Q: What does r²SCAN give for Zn-doped InAs (F-43m, 6.6×10²⁰ cm⁻³, 3.7% of In sites substituted) (periodic array of neutral dopants, at the undoped r2SCAN+rVV10 lattice) (remark: the same calculation in HSE06 missed its lab check)?
A: The SOC-induced change in optical effective mass (undoped host, rigid bands, same hole concentration) is 23 %.

Task: estimate the scalar-relativistic r²SCAN result for an isolated pair of neutral F and Xe atoms (lowest electronic state found, spin-unrestricted).
Answer: spin-squared expectation value ⟨S²⟩ at 1.8 Å 0.75, spin-squared expectation value ⟨S²⟩ at 2 Å 0.75 and spin-squared expectation value ⟨S²⟩ at 2.2 Å 0.75

Task: estimate the ωB97X-D3(BJ) result for the gas-phase silylation Rh(EtCp)(chd) + SiH4 → Rh(SiH3)(chd) + EtCpH (EtCpH: 1-ethylcyclopentadiene, chd: 1,3-cyclohexadiene).
Answer: ΔS<sub>rxn</sub> at 298 K and 1 bar 69.6 J/(mol K) and ΔZPVE from reactants to products 3.1 kJ mol⁻¹

Task: estimate the harmonic transition-state theory on RPBE//rev-vdW-DF2 result for *TiF<sub>3</sub> → *TiF<sub>2</sub> + *F on the N/Ti-terminated TiN(100) facet.
Answer: log10 k<sub>fwd</sub> (s⁻¹) at 200 °C -2.5, log10 k<sub>fwd</sub> (s⁻¹) at 300 °C 0.1, log10 k<sub>fwd</sub> (s⁻¹) at 400 °C 2.0 and log10 of the reverse reaction rate per site in s⁻¹ at unit coverages and 300 °C 4.1

Task: estimate the B2GP-PLYP-D3(BJ)//ωB97X-D3(BJ) result for the gas-phase dissociative electron attachment e⁻ + tmeda → CH3NCH2CH2N(CH3)2 + CH3⁻ (parent molecule: tetramethylethylenediamine) (remark: not checked against measurements).
Answer: thermodynamic threshold energy at 0 K 3.22 eV

Task: estimate the rev-vdW-DF2 result for the reaction CH3OH* → CH3* + OH* on Rh(111) precovered with 1.9 acac per nm² (1.57 nm² cell, acac: acetylacetonate) (remark: this method missed its lab check on clean surfaces' barriers).
Answer: activation barrier relative to the adsorbed reactant 1.84 eV, reverse reaction barrier with respect to separately adsorbed products 1.87 eV and energy of the activated complex relative to the reactant in the gas phase 0.89 eV

Q: What does a collision-limit estimate on CCSD(T)//PBE0-D3(BJ) give for the gas-phase reaction AlH2Ph → AlH2 + Ph (remark: not checked against measurements)?
A: The upper-limit estimate of log10(k<sub>∞</sub> / s⁻¹) at T = 200 °C is -24.6, the upper-limit estimate of log10(k<sub>∞</sub> / s⁻¹) at T = 300 °C is -17.1 and the upper-limit estimate of log10(k<sub>∞</sub> / s⁻¹) at T = 400 °C is -11.9.

Q: What does r²SCAN+rVV10 give for BF<sub>3</sub> adsorbate on a bare m-ZrO<sub>2</sub>(-111) slab (coverage 0.75 per nm², intact)?
A: The shortest bond from adsorbate F to surface Zr is 2.26 angstrom, the shortest bond from adsorbate B to surface O is 1.41 angstrom and the largest B-F bond length change upon adsorption is 0.186 angstrom.

Q: What does r²SCAN+rVV10 on rescaled r²SCAN geometries give for interstitial H in NbN [P-6m2] (under 1 bar of H2, if no compound forms) (remark: not checked against measurements)?
A: The base-10 logarithm of the solid solubility of hydrogen at 100 °C in atoms per matrix atom is -13.4, the base-10 logarithm of the solid solubility of hydrogen at 400 °C in atoms per matrix atom is -9.1 and the base-10 logarithm of the solid solubility of hydrogen at 800 °C in atoms per matrix atom is -7.2.

Task: estimate the rev-vdW-DF2 result for a parallel bilayer of boron phosphide on MoS2 sliding from AbA Bc to AbA Ca stacking (sites lettered from the bottom, anions in capitals, strained to a common lattice) (remark: not checked against measurements; only one of the two stackings is stable, so it can't switch).
Answer: change in the electrostatic potential discontinuity, top-side minus bottom-side vacuum -19.1 mV and switchable P_2D (half the absolute change in vertical dipole per area) 0.085 pC/m

Q: What does RPBE//r²SCAN+rVV10 give for the reaction O-H* + O-Sn(NMe2)3* → (O)2Sn(NMe2)2* + HNMe2 (later ligand exchange; following O-H* + Sn(NMe2)4 → O-Sn(NMe2)3* + HNMe2; the grafted Sn is bonded to two O of the surface) on amorphous InGaZnO<sub>4</sub> with 6.9 OH/nm² (1.16 nm² cell) (remark: not checked against measurements; one patch of a glass that a learned potential made; other bonds change too)?
A: The net reaction energy to the desorbed, separated products is 1.06 eV, the reaction energy to the adsorbed products, before desorption is 0.39 eV and the desorption energy of the gas-phase product is 0.68 eV.

Q: What does r²SCAN give for CoSi<sub>2</sub> [Fm-3m] (fluorite-type structure, in tension along [110], other stresses relaxed) (remark: past the first instability in r2SCAN)?
A: The minimum eigenvalue of the acoustic tensor at 15% tensile strain is -13.3 GPa.

Q: What does optB88-vdW//r²SCAN+rVV10 give for the reaction HfCp(NMe2)3 → C11H22HfN3* + H* (by C-H scission; HfCp(NMe2)3 = (cyclopentadienyl)tris(dimethylamido)hafnium) at a full inhibitor layer of 1,3-dimethylimidazol-2-ylidene (bound by IMe → C5H7N2* + ½ H2; 3.4 per nm²) on bare W(110) (1.48 nm² cell) (remark: not checked against measurements; an unconfirmed saddle)?
A: The ΔE‡ relative to the separated reactants is 0.96 eV, the activation energy E<sub>a</sub> referenced to the adsorbed state is 1.96 eV and the inhibitor-induced shift in transition-state energy (inhibited minus uninhibited surface, each at its best site) is 3.48 eV.

Task: estimate the HSE06 + transition-state theory with a kT/h prefactor result for a Ga DB backed by three N atoms near the interface of Si<sub>3</sub>N<sub>4</sub> with the polar faces of GaN (0.6 Å into the GaN from interface 1, the Ga face, (0001), of GaN against Si3N4, total charge 0, reaction: Ga-H → bare Ga + H on a nearby anion) (remark: one path at one site in one model; a route with other bond changes is lower; not checked against measurements).
Answer: log10 of the zero-point-energy-corrected forward reaction frequency in Hz (s⁻¹) at 125 °C -19.7, log10 of the zero-point-energy-corrected forward reaction frequency in Hz (s⁻¹) at 400 °C -6.1, log10(k<sub>rev</sub>/s⁻¹) with zero-point energy correction at 125 °C -1.9 and log10(k<sub>rev</sub>/s⁻¹) with zero-point energy correction at 400 °C 4.4

Task: estimate the PBE0-D3(BJ) result for the gas-phase reaction GeMe3(nPr) → GeHMe3 + propene (remark: not checked against measurements).
Answer: H<sub>TS</sub> − H<sub>reactants</sub> at 298 K, single step 365.1 kJ mol⁻¹ and Δ‡S (one step, 298 K, 1 bar) 0 J/(mol K)

Q: What does ωB97M(2)//PBE0-D3(BJ) give for the gas-phase reaction SnMe3(acac) → SnMe3 + acac (acac: acetylacetonato) (remark: not checked against measurements)?
A: The DH_298 (bond dissociation enthalpy) is 324.5 kJ mol⁻¹.